{"compound": "HfGeN2O", "space_group": "Cc", "system": "(001) plane strained biaxially by -1.5%", "method": "hybrid DFT (HSE06)", "calculated minimum direct band gap [eV]": 4.868, "strain energy Es [meV per atom]": 4.608, "avg. in-plane stress (+ = tension) [GPa]": -2.767}
{"compound": "Pb4Sb6S13", "space_group": "P1", "system": "pressure: 0.5 GPa", "method": "HISS+SOC", "calculated minimum direct band gap [eV]": 1.705, "hole effective mass (harmonic mean over directions) [m₀]": 1.118}
{"compound": "HgPbS", "space_group": "P3m1", "method": "v2-sregTM", "calculated minimum direct band gap [eV]": 1.178}
{"compound": "CdSe", "space_group": "Cmcm", "method": "DFT (r2SCAN)", "calculated minimum direct band gap [eV]": 0.983, "experiment": "CdSe (P63mc): band gap = 1.74 eV (300 K)"}
{"compound": "BaCaMg4P4", "space_group": "Cmmm", "method": "DFT (r2SCAN)", "calculated minimum direct band gap [eV]": 1.506}
{"compound": "NaAlSTe", "space_group": "I212121", "method": "DFT (r2SCAN)", "calculated minimum direct band gap [eV]": 3.293}
{"compound": "In4Ga2AlAs7", "space_group": "C2", "system": "(001) plane strained biaxially by -1.6%", "method": "hybrid DFT (HSE06)", "calculated minimum direct band gap [eV]": 1.004, "strain energy Es [meV per atom]": 5.017, "avg. in-plane stress (+ = tension) [GPa]": -1.877}
{"compound": "Si8H19AlCl2N2", "space_group": "P21", "method": "DD-RSH-CAM+SOC", "calculated minimum direct band gap [eV]": 6.233}
{"compound": "SiAs2O7", "space_group": "P63/m", "system": "lattice fixed to that of SiP2O7", "method": "mTASK", "calculated minimum direct band gap [eV]": 5.920}
{"compound": "C9H7P3", "space_group": "P-1", "method": "DFT (LDA)", "calculated minimum direct band gap [eV]": 1.124}
{"compound": "MgCd2WN4", "space_group": "I-42m", "system": "lattice fixed to that of MgZn2WN4", "method": "MS-B86bl", "calculated minimum direct band gap [eV]": 2.868}
{"compound": "C22H12O4", "space_group": "P-1", "method": "DD-RSH-CAM", "calculated minimum direct band gap [eV]": 4.097}
{"compound": "rock-salt MgS", "space_group": "Fm-3m", "method": "DFT (PBEsol)", "calculated minimum direct band gap [eV]": 3.707}
{"compound": "MgAg2SnSe4", "space_group": "I-42m", "system": "(110) plane strained biaxially by -1.5%", "method": "hybrid DFT (HSE06)", "calculated minimum direct band gap [eV]": 1.045, "strain energy Es [meV per atom]": 2.906, "avg. in-plane stress (+ = tension) [GPa]": -1.107}
{"compound": "C8H6CrS4", "space_group": "P-1", "method": "GW (G0W0@r2SCAN)", "calculated minimum direct band gap [eV]": 3.253}
{"compound": "C4H4GaI3N2", "space_group": "P-1", "method": "HSE06+D3(BJ)", "calculated minimum direct band gap [eV]": 3.347, "hole effective mass (harmonic mean over directions) [m₀]": 1.969}